DFT results

| compound | space group | system | method | remark | result |
|---|---|---|---|---|---|
| gas-phase reaction CH3CH(CH3)OH → CH3C(CH3)OH + H | - | - | RPBE//PBE0-D3(BJ) | not checked against measurements | reaction enthalpy at 298 K 353.7 kJ/mol |
| H_i in a-In-Zn-O (In:Zn = 1:5) | - | charge +1, hydroxyl O bonded to Zn at 1.99, 2.04 and 2.07 Å, next O at 1.61 Å from H | r2SCAN | a learned potential made the glass; this method's wavenumbers just missed their lab check | harmonic vibrational frequency of the O-H stretch 2987 1/cm; O–H bond distance 0.999 angstrom; Bader charge of H 0.61 e |
| GaN with 25% cation-site Sc doping in the layered-hexagonal (h-BN-type) phase, layers held planar | - | epitaxially strained to the (0001) plane of the wurtzite phase at -2% biaxial strain, single Ga<sub>36</sub>Sc<sub>12</sub>N<sub>48</sub> SQS | r2SCAN+rVV10 | not checked against measurements | total energy difference with respect to the wurtzite-phase film 508.1 meV per formula unit |
| one F atom replacing one O atom in amorphous In-Ga oxide (In:Ga atomic ratio 1:5) | - | O site, d(Ga–O) = 1.87, 1.94 Å and d(In–O) = 2.16 Å in the defect-free cell | DD-PBE0 | a learned potential made the glass; not checked against measurements; one site in one model | transition level (+/−) below E<sub>c</sub> 0.61 eV |
| a-SiO<sub>2</sub> (4.1 OH/nm²) | - | (2,4-dimethylpentadienyl)(ethylcyclopentadienyl)ruthenium adsorbed on a full inhibitor layer of acetic acid (bound by AcOH + OH* → C2H3O2* + H2O; 3.4 per nm²), 1.45 nm² supercell | HSE06-D3(BJ)//r2SCAN+rVV10 | not checked against measurements; crowded by its periodic images; one patch of a glass that a learned potential made; the slab has a lower form | molecular E<sub>ads</sub>, negative for exothermic adsorption -0.80 eV |
| NbP | I41md | free-standing 0.66 nm diameter [110] nanowire, 10 atoms per repeat, as Nb5P5 | RPBE on rescaled r2SCAN geometries | partly reconstructed from the ideal cut | DOS at E<sub>F</sub> 0.482 states/(eV atom) |
| Rh | Fm-3m, #225 | one fluorine atom captured by a single vacancy, F at a site neighboring 9 Rh | r2SCAN | - | lowest of the three local vibrational mode energies of F (host atoms fixed) 13 meV; F vibrational energy ħω (middle of three modes, frozen host lattice) 13 meV; highest F vibrational frequency ħω in the rigid-lattice approximation 21 meV |
| (111)-oriented silicon in which every top surface atom carries one H atom | - | etch step (*Si)3SiH + I(g) → (*Si)3Si• + HI(g) (I• taking H), 1.15 nm² surface cell | RPBE//r2SCAN+rVV10 | not checked against measurements; the product is barely a minimum; without the halogen atom's spin-orbit coupling | adsorbed product complex energy with respect to the isolated reactants 0.10 eV |
| gaseous Rh(PF3)3⁺ | - | singlet, cation of: tris(trifluorophosphine)rhodium | ωB97X-D3(BJ) | - | E<sub>ZPE</sub> 0.918 eV |
| reaction Si(OH)<sub>3</sub>-OGa(OH)<sub>2</sub>(H<sub>2</sub>O) + H2O assisted by H<sub>3</sub>PO<sub>4</sub> (aqueous Si–O cleavage, Ga silicate cluster model) | - | extra explicit waters: 3, etchant: 1 M, mechanism: associative | ωB97M-V/C-PCM//B3LYP-D4 | this method missed its lab check; in ωB97M-V/SMD it lies below a neighboring minimum, so is no barrier from that side; includes the metal's uptake of water; the metal may hold too few waters; forms with a further bridge, which can be much lower, were left out | Gibbs free energy of the first transition state (Si-O bond formation) relative to the separated reactants at 25 °C 49.8 kJ/mol |
| gaseous PMe2(NHtBu) | - | name: (tert-butylamino)dimethylphosphine | ωB97M-V without VV10//ωB97X-D3(BJ) | - | μ 1.34 D |
| the gas-phase reaction MoCl5 + SiF(OH)(OSiH3)2 → Mo(OSiF(OSiH3)2)Cl4 + HCl | - | second reactant: a molecular model of a silanol beside a fluoride; surface modeled: silica | PBE0-D3(BJ)//ωB97X-D3(BJ) | not checked against measurements | enthalpy of activation at 298 K (doublet pathway, from separated reactants) -3.3 kJ/mol |
| gaseous TiH3⁺ | - | triplet, rearranged, cation of: titanium trihydride | ωB97X-D3(BJ) | - | harmonic wavenumber of normal mode 1 of 6 in order of increasing frequency 410 1/cm; harmonic wavenumber of normal mode 2 of 6 in order of increasing frequency 421 1/cm; harmonic wavenumber of normal mode 3 of 6 in order of increasing frequency 601 1/cm; harmonic wavenumber of normal mode 4 of 6 in order of increasing frequency 1024 1/cm; harmonic wavenumber of normal mode 5 of 6 in order of increasing frequency 1777 1/cm; harmonic wavenumber of normal mode 6 of 6 in order of increasing frequency 4063 1/cm |
| interstitial H near the interface of nitrided SiO2 on 4H-SiC(11-20) | - | 6.8 Å into the 4H-SiC from interface 2, bonded to 1 C at charge +1, bonded to 4 Si at charge -1 | HSE06 | one site in one model | net spin moment, q = 0 1 μ_B; Q(H) from IAO analysis, charge state 0 0.02 e; maximum on-site spin moment from Hirshfeld partitioning, on H, charge state 0 0.27 μ_B |
| reaction Mo(N(CH3)2)4* → Mo(N(CH3)2)3* + N(CH3)2* on Si-terminated tetragonal MoSi2(112) precovered with 6.1 Cl per nm² | - | surface cell area 1.65 nm² | RPBE//rev-vdW-DF2 | the surface itself rearranges; includes a transfer of charge that depends on the cell, and is probably overstated; the layer rearranges into a higher form than its reference, and a lower one may exist; the search may have missed a lower arrangement of the layer; may include a further rebuilding of the surface | intrinsic activation energy of the surface step, from the adsorbed reactant 5.28 eV |
| non-crystalline InGaZnO<sub>4</sub> | - | O atom (of a hydroxyl; neighbours Zn at 1.91 Å (which has 3 O), In at 2.11 Å (6 O), Zn at 2.40 Å (5 O); H at 0.998 Å; 1.0 Å from the defect) at interstitial H (charge -1; as a hydroxyl; nearest metals Zn at 2.2 Å, Zn at 2.4 Å, In at 2.8 Å, Ga at 2.9 Å and Zn at 3.1 Å) | HSE06 ΔSCF on r2SCAN geometries | a learned potential made the glass; metals trap two of the electrons, and in HSE06 such forms are almost never as stable as charge +1; includes a lasting rearrangement of the glass; without the cell's charged background, about 0.2 eV higher per unit of positive charge | O 1s BE shift vs. mean O BE of the defect-free film 0.68 eV |
| a (111) superlattice of rock-salt MgO and BeO | - | 4 and 2 cation planes in turn, stress-free, space group Cm, pseudocubic axes a ≤ b ≤ c | LDA | not checked against measurements; the rock-salt cell is partly reconstructed; functionals give different space groups | unit-cell edge length a 3.853 angstrom; unit cell parameter b 4.196 angstrom; cell parameter along the c axis 4.229 angstrom; cell volume divided by the number of formula units 17.05 Å³; maximum deviation from 90° of the angles between lattice vectors 4.0 deg |
| Sn on Se's site in free-standing monolayer 2H-WSe2 | - | - | HSE06 | such sites, shapes and spins missed their lab check | net magnetic moment from spin at q = +1 1 μ_B; Sn–W bond length to the nearest neighbor (q = +1) 3.03 angstrom; Bader charge of the Sn atom in charge state +1 0.55 e; net magnetic moment from spin at q = 0 2 μ_B; Sn–W bond length to the nearest neighbor (q = 0) 2.97 angstrom; Bader charge of the Sn atom in charge state 0 0.41 e |
| hexagonal La<sub>2</sub>O<sub>3</sub> | - | N–vacancy defect pair (N<sub>O</sub>–V<sub>O</sub>), charge +1, on the O site with 4 La at 2.37 to 2.45 Å and the O site with 6 La at 2.73 Å, atom: N with 6 La at 2.51 to 2.98 Å and 2 O at 3.16 Å, part of the defect | PBEsol ΔSCF on r2SCAN geometries | such values missed their lab check | ΔE<sub>B</sub>(N 1s) relative to N_O (q = -1) 0.20 eV |
| gaseous SeH(NEtMe) | - | name: (ethylmethylamido)hydridoselenium | ωB97M-V//ωB97X-D3(BJ) | the ion is at best metastable | energy change of the cation on relaxation from the neutral geometry -1.28 eV |
| gaseous WOF2 | - | name: difluorooxotungsten | ωB97M-V without VV10//ωB97X-D3(BJ) | - | μ 1.48 D |
| monoclinic HfO<sub>2</sub> | P2<sub>1</sub>/c, #14 | Ru substituting for Hf (Ru<sub>Hf</sub>), charge -3, spin 1/2, about C1 symmetry, nucleus: O with 3 Hf at 2.04 to 2.15 Å, 3.13 Å from the atom with the most spin | r2SCAN on HSE06 geometries | this charge is never the stable one | ¹⁷O nuclear quadrupole coupling e²Qq/h 0.78 MHz; Voronoi spin population of the atom 0.022 electrons |
| monoclinic O<sub>2</sub>Zr | P2<sub>1</sub>/c, #14 | O-site vacancy (V<sub>O</sub>), O site type: 4 × Zr at mean 2.21 Å, spin polarization 1 μB at q = +1 and 0 μB at q = 0, metastable minimum used for q = +1 | r2SCAN | this method missed its lab check | donor level (+/0) above E<sub>v</sub> 2.93 eV; donor level (+/0) below E<sub>c</sub> 1.22 eV |
| gas-phase dissociation ZrF4(thf) → ZrF4 + THF | - | thf: tetrahydrofuran | r2SCAN-D4//ωB97X-D3(BJ) | not checked against measurements | bond dissociation energy D_0 0.97 eV |